Computed values

Pd₂AuSn (Fm3̄m, #225) / SevenNet-0 (machine-learned potential) / mean atomic volume: 17 Å³ per atom
Ti₂TaWN₄ (I4/mmm, #139) / GGA-PBEsol / mean atomic volume: 10 Å³ per atom
Nb₃VPt₆Zn₂ (I4mm, #107) / SevenNet-0 (machine-learned potential) / mean atomic volume: 16 Å³ per atom
InPOTeSe2 (P1) / SevenNet-l3i5 (machine-learned potential) / mean atomic volume: 30 Å³ per atom
W5Mo (P4/mmm) / r²SCAN+SOC / mean atomic volume: 16 Å³ per atom
CaZrPt2Sn (I-4m2) / r²SCAN / mean atomic volume: 22 Å³ per atom
CsCuTe (P6̄m2, #187) / DFT-LDA / mean atomic volume: 31 Å³ per atom
Ti₂SnPtSe₈ (P2/m, #10) / HSE06+D3(BJ) / mean atomic volume: 22 Å³ per atom
Sr₂PtZnN (P4/mmm, #123) / r²SCAN / mean atomic volume: 23 Å³ per atom
CoAu₅ (Cmmm, #65) / r²SCAN (remark: not the ground state) / mean atomic volume: 17 Å³ per atom
Ga₂AsPSe₆Te₂ (P1, #1) / PET-OMat-S (machine-learned potential) / mean atomic volume: 30 Å³ per atom
ZnCdSn₂P₃As (P1, #1), (001) plane strained biaxially by -1% / HSE / mean atomic volume: 25 Å³ per atom
MgZnSiS₄ (Imma, #74) / PET-OMat-S (machine-learned potential) / mean atomic volume: 19 Å³ per atom
Ba₂LaTaO₆ (R3̄, #148), +2.4% uniaxial strain parallel to [11̄00] / r²SCAN-L / mean atomic volume: 16 Å³ per atom
zinc-blende SiGe, at 6 gigapascals / r²SCAN / mean atomic volume: 20 Å³ per atom
Zr₂RuAl₃ (R3̄m, #166) / N12 / mean atomic volume: 17 Å³ per atom